DFT results

* clean ruthenium (0001) versus OH-terminated amorphous SiO2 (4.1 OH/nm²), initial uptake of tricarbonyl(trimethylenemethane)ruthenium after the inhibitor C6H6 (100 Pa; a layer with a one-molecule gap in each cell wherever it stays), precursor at 10 Pa: transition-state theory on r²SCAN+rVV10 (no better than guessing on published processes) (remark: this method missed its lab check on sticking probabilities; first steps on ideal surfaces, not a film's selectivity; one patch of a glass that a learned potential made; the limits are for a further step that takes 1 s or no time; the reference surface relaxed to a lower form; the slab has a lower form; this approach missed its lab check on selectivity; uptake on Ru(0001) may be too high) lower estimate of log10 of the relative uptake rate, Ru(0001) vs. SiO2, at T = 250 °C 7.3, upper end of the range of log10(rate on Ru(0001) / rate on SiO2) for uptake at 250 °C 8.8